Within SevenNet-0 (machine-learned potential), orthorhombic La4Y2Sn3N2 (space group Imm2, no. 44) is found to have an atomic volume of 28.5 A^3/atom.
Within r²SCAN, a S dopant on a Cl site in a sheet of TlOCl (1 in every 8 substituted) is found to have an energy of substitution of 2.35 eV.
orthorhombic Sc4TeSe3Cl4 (space group Fmm2, no. 42) was studied in CAM-B3LYP (remark: doubtful: it includes the strain energy of another functional's geometry), where its energy relative to the composition-weighted average of ScSeCl and ScTeCl in their Pmmn forms equals 12.09 meV atom⁻¹.
Within optB88-vdW, trigonal ordered HfSe1.5Te0.5 (space group P3m1, no. 156) is found to have a DOS within ~0.4 eV of E_F of 0.181 states/eV per atom.